At the HSE06 on r2SCAN geometries level, an O atom (bonded to 1 In and 2 Ga; 2.77 Å from the defect) at an O vacancy (charge +2; the missing O was bonded to 3 Ga; nearest metals Ga at 1.6 Å, Ga at 2.0 Å, Ga at 2.1 Å, In at 2.9 Å and Ga at 3.6 Å) in amorphous In-Ga-O with In:Ga = 1:5 (remark: such values missed their lab check; a learned potential made the glass) shows a ¹⁷O quadrupole coupling constant (C_Q) of 6.02 MHz.

At the HSE06 on r2SCAN geometries level, an O atom (of a hydroxyl; neighbours In at 2.14 Å (which has 5 O), In at 2.37 Å (6 O), In at 2.43 Å (5 O); H at 0.986 Å; 0.99 Å from the defect) at interstitial H (charge +1; as a hydroxyl; nearest metals In at 2.5 Å, In at 2.6 Å, In at 2.8 Å, In at 2.9 Å and Ga at 3.1 Å) in amorphous In-Ga-Zn oxide (In:Ga:Zn = 2:3:1) (remark: such values missed their lab check; a learned potential made the glass) shows a ¹⁷O quadrupole coupling constant (C_Q) of -4.77 MHz and an electric field gradient asymmetry parameter of 0.46.

At the LAK on r2SCAN geometries level, an O atom (bonded to 3 Ga; 2.66 Å from the defect) at an O vacancy with one H 2.4 Å away (charge -1; as H on metal; the missing O was bonded to 1 Ga and 2 Zn; the metals nearest to the vacant site are Ga at 1.4 Å, Zn at 1.6 Å, Zn at 1.7 Å, Ga at 3.3 Å and Ga at 3.4 Å) in amorphous Ga-Zn-O with Ga:Zn = 1:1 (remark: such values missed their lab check; a learned potential made the glass; metals trap two of the electrons) shows a ¹⁷O quadrupole coupling constant (C_Q) of 5.33 MHz.

According to LAK on r2SCAN geometries, an O atom (bonded to 2 Ga and 1 Zn at 1.85 to 1.98 Å) in amorphous Ga-Zn-O with Ga:Zn = 2:1 (defect-free, melt-quenched sample 8) (remark: such values missed their lab check; a learned potential made the glass) has a ¹⁷O quadrupole coupling constant (C_Q) of 3.90 MHz.

According to r2SCAN, an O atom (bonded to 3 Ga; 3.57 Å from the defect) at interstitial H (charge -1; as H on metal; nearest metals Ga at 1.7 Å, Zn at 1.8 Å, Ga at 2.8 Å, Ga at 3.0 Å and Ga at 3.1 Å) in a-InGaZnO (In:Ga:Zn = 1:4:1) (remark: such values missed their lab check; a learned potential made the glass; usually not the lowest form at this charge) has a ¹⁷O quadrupole coupling constant (C_Q) of 5.63 MHz and an electric field gradient asymmetry parameter of 0.35.

At the LAK on r2SCAN geometries level, an O atom (bonded to 3 In and 1 Zn; 2.77 Å from the defect) at an O vacancy (charge +2; the missing O was bonded to 3 In; nearest metals In at 2.3 Å, In at 2.7 Å, In at 2.8 Å, Zn at 2.9 Å and Zn at 3.0 Å) in amorphous In-Zn-O with In:Zn = 2:1 (remark: such values missed their lab check; a learned potential made the glass; includes a lasting rearrangement of the glass) shows a ¹⁷O quadrupole coupling constant (C_Q) of 1.55 MHz.

According to LAK on r2SCAN geometries, an O atom (bonded to 2 In and 2 Ga at 1.90 to 2.28 Å) in amorphous In-Ga oxide (In:Ga = 2:1) (defect-free, quenched sample 8) (remark: such values missed their lab check; a learned potential made the glass) has a ¹⁷O quadrupole coupling constant (C_Q) of -3.43 MHz.

At the r2SCAN level, an O atom (bonded to 1 In, 1 Ga and 1 Zn; 2.90 Å from the defect) at an O vacancy holding one H (charge +1; as H on metal; the missing O was bonded to 4 In; nearest metals In at 2.1 Å, In at 2.2 Å, In at 2.6 Å, In at 2.6 Å and In at 3.7 Å) in a-InGaZnO (In:Ga:Zn = 3:1:1) (remark: such values missed their lab check; a learned potential made the glass) shows a ¹⁷O quadrupole coupling constant (C_Q) of 4.51 MHz and an electric field gradient asymmetry parameter of 0.79.

According to r2SCAN, an O atom (bonded to 3 Ga; 3.61 Å from the defect) (the lower in coupling of 2 such) at interstitial H (charge -1; as a hydroxyl; nearest metals Ga at 2.4 Å, Ga at 2.6 Å, Ga at 3.0 Å, Ga at 3.4 Å and Ga at 3.4 Å) in Ga$_{2}$O$_{3}$ in the amorphous state (remark: such values missed their lab check; a learned potential made the glass; metals trap two of the electrons; includes a lasting rearrangement of the glass) has a ¹⁷O quadrupole coupling constant (C_Q) of 5.59 MHz and an electric field gradient asymmetry parameter of 0.29.

At the r2SCAN level, an O atom (bonded to 1 In, 1 Ga and 2 Zn; to 1 Ga and 2 Zn without the defect; 3.68 Å from the defect) at an O vacancy (charge 0; the missing O was bonded to 1 In, 1 Ga and 2 Zn; nearest metals Ga at 1.7 Å, Zn at 2.0 Å, In at 2.4 Å, Zn at 2.5 Å and Ga at 3.2 Å) in amorphous In-Ga-Zn oxide (In:Ga:Zn = 3:2:1) (remark: such values missed their lab check; a learned potential made the glass) shows a ¹⁷O quadrupole coupling constant (C_Q) of 3.59 MHz and an electric field gradient asymmetry parameter of 0.75.

According to HSE06 on r2SCAN geometries, an O atom (bonded to 2 In and 1 Zn; 2.13 Å from the defect) at interstitial H (charge -1; as a hydroxyl; nearest metals In at 2.7 Å, In at 2.7 Å, In at 2.9 Å, In at 3.3 Å and In at 3.3 Å) in amorphous In-Zn oxide (In:Zn = 5:1) (remark: such values missed their lab check; a learned potential made the glass; metals trap two of the electrons, and in HSE06 such forms are almost never as stable as charge +1; includes a lasting rearrangement of the glass) has a ¹⁷O quadrupole coupling constant (C_Q) of -4.13 MHz.

According to r2SCAN, an O atom (neighbours Ga at 1.91 Å (which has 4 O), Ga at 2.02 Å (5 O), Zn at 2.24 Å (4 O), In at 2.26 Å (6 O); 2.18 Å from the defect) at an O vacancy holding one H (charge +1; as H on metal; the missing O was bonded to 2 Ga and 2 Zn; nearest metals Zn at 1.7 Å, Ga at 1.9 Å, Ga at 2.3 Å, Zn at 2.4 Å and Ga at 3.4 Å) in a-InGaZnO (In:Ga:Zn = 1:3:2) (remark: such values missed their lab check; a learned potential made the glass) has a ¹⁷O quadrupole coupling constant (C_Q) of 4.95 MHz and an electric field gradient asymmetry parameter of 0.64.

At the HSE06 on r2SCAN geometries level, an O atom (bonded to 2 In and 1 Zn; to 2 In, 1 Ga and 1 Zn without the defect; 2.80 Å from the defect) at an O vacancy (charge +2; the missing O was bonded to 3 In and 1 Zn; nearest metals Zn at 2.4 Å, In at 2.4 Å, In at 2.5 Å, In at 2.7 Å and In at 2.9 Å) in a-InGaZnO (In:Ga:Zn = 1:3:6) (remark: such values missed their lab check; a learned potential made the glass; includes a lasting rearrangement of the glass) shows a ¹⁷O quadrupole coupling constant (C_Q) of 3.89 MHz.

According to LAK on r2SCAN geometries, an O atom (bonded to 5 Zn; to 4 Zn without the defect; 3.28 Å from the defect) at interstitial H (charge -1; as a hydroxyl; nearest metals Zn at 2.4 Å, Zn at 2.4 Å, Zn at 2.7 Å, Zn at 2.7 Å and Zn at 3.0 Å) in amorphous In-Zn-O with In:Zn = 1:5 (remark: such values missed their lab check; a learned potential made the glass; it may ionize in a larger cell; metals trap two of the electrons, and in HSE06 such forms are almost never as stable as charge +1; includes a lasting rearrangement of the glass) has a ¹⁷O quadrupole coupling constant (C_Q) of -1.96 MHz.

According to r2SCAN with semicore states, an O atom (bonded to 2 In and 2 Zn at 1.94 to 2.18 Å) in amorphous In-Zn-O with In:Zn = 1:2 (defect-free, melt-quenched sample 7) (remark: such values missed their lab check; a learned potential made the glass) has a ¹⁷O quadrupole coupling constant (C_Q) of -2.15 MHz.

According to LAK on r2SCAN geometries, an O atom (bonded to 2 Ga and 1 Zn; 3.14 Å from the defect) at interstitial H (charge -1; as a hydroxyl; nearest metals Ga at 2.4 Å, Ga at 2.5 Å, Zn at 2.8 Å, Ga at 2.9 Å and Ga at 3.0 Å) in amorphous Ga-Zn-O with Ga:Zn = 5:1 (remark: such values missed their lab check; a learned potential made the glass; metals trap two of the electrons; includes a lasting rearrangement of the glass) has a ¹⁷O quadrupole coupling constant (C_Q) of 5.07 MHz.